InScN₂ (indium scandium nitride) (space group P-4m2, no. 115)
functional: DFT (PBEsol)
orientationally averaged refractive index in the long-wavelength limit: 2.624